Simulation summary

We ran rev-vdW-DF2 on MoOCl3 adsorbed on Mo(110) already carrying 8.0 Cl adatoms per square nanometre (periodic surface cell of 1.12 square nanometres) (remark: the layer rearranges into a higher form than its reference, and a lower one may exist) and found that its shortest bond from adsorbate Mo to surface Mo is 2.45 Å, its shortest bond from adsorbate Cl to surface Mo is 2.62 Å, its shortest bond from adsorbate O to surface Mo is 2.04 Å, its longest Mo-Cl bond length within the adsorbate is 2.35 Å and its Mo-O bond length within the adsorbate is 2.07 Å.